Computed values

H-passivated Si(001)-2×1, band of the Ge-B stretch of BH2 bonded to two Ge (mixed with the skeletal bend at GeH bonded to B, Ge and two Si; the higher in wavenumber of 2 such; one mode per cell) at the reacting site after the step BH3(g) + H* → BH2* + H2(g) (at a surface Ge atom next to Ge), 2.4 nm² cell / r²SCAN+rVV10 (remark: the product may have lower forms) / average length of the stretching bonds 1.987 angstrom / Cartesian IFC between the bonded atoms in the bond direction 11.6 eV/Å² / relative weight of the specified vibration in the band 48 %
hydroxylated α-cristobalite SiO2(101) (single silanols, 4.9 OH/nm²), band of the symmetric C-H stretch of CH3 bonded to Si (one mode per cell) at the reacting site after the step O-H* + SiMe2(NMe2)2 → O-SiMe(NMe2)2* + CH4, 1.6 nm² cell / r²SCAN+rVV10 (remark: the product may have lower forms) / average length of the stretching bonds 1.095 angstrom / Cartesian IFC between the bonded atoms in the bond direction 30.0 eV/Å²